1. rhombohedral Fe5GeSi4 (R-3m): r2SCAN, under hydrostatic pressure hydrostatic bulk modulus 188 GPa
2. monoclinic Be4Ga2Ge3SiN10 (C2): r2SCAN, under hydrostatic pressure hydrostatic bulk modulus 211 GPa
3. tetragonal dimanganese boride: r2SCAN, under hydrostatic pressure hydrostatic bulk modulus 222 GPa
4. trigonal Fe2Co3Sn (P-3m1): r2SCAN, under hydrostatic pressure hydrostatic bulk modulus 183 GPa
5. double perovskite LiBa2ReO6 (Fm-3m): r2SCAN, under hydrostatic pressure hydrostatic bulk modulus 94 GPa
6. C11b FeAl2: r2SCAN, under hydrostatic pressure hydrostatic bulk modulus 125 GPa